{"formula": "YAgS2", "sg": "P-421m", "case": "(001) surface, 4.1 Å film", "xc": "HSE06 hybrid DFT", "mean NN distance [angstrom]": 2.625, "film thickness t from the outermost nuclear positions [angstrom]": 2.477, "minimum distance between any two atoms [angstrom]": 2.625}
{"formula": "Zr2CrZn", "sg": "P4/mmm", "case": "(110) surface, 11.5 Å film", "xc": "BEEF-vdW", "DOS within ~0.2 eV of EF [states/eV per atom]": 1.092, "spin polarization near the Fermi level [%]": -39.40, "maximum site-projected spin moment [μB]": 2.707}
{"formula": "InAl2Sb3", "sg": "Cc", "case": "(010) surface, 20.0 Å film", "xc": "HSE06 hybrid DFT", "electron affinity [eV]": 3.83}
{"formula": "RhAsTe", "sg": "P2_13, cubic", "case": "(001)-oriented surface, 15.4 Å slab", "xc": "r2SCAN meta-GGA", "E_vac − E_VBM [eV]": 4.99}
{"formula": "Pt3Te8", "sg": "R-3, rhombohedral", "case": "neutral interstitial H, 33-atom simulation cell", "xc": "SCAN+rVV10", "DOS within ~0.4 eV of EF [states/eV per atom]": 0.426}
{"formula": "Sc2GaAlN4", "sg": "C2/m, monoclinic", "xc": "HSE06 hybrid DFT", "calculated Eg [eV]": 2.31}
{"formula": "FeCoMn4", "sg": "P21/m", "xc": "DFT-LDA", "remark": "doubtful", "total magnetic moment per atom [μB/atom]": 0.09}
{"formula": "KScSeTe", "sg": "R3m, rhombohedral", "xc": "DD-RSH-CAM", "calculated maximum bandgap in the neighbourhood of the Fermi energy [eV]": 1.952, "calculated E_gap (HOMO-LUMO) [eV]": 1.952}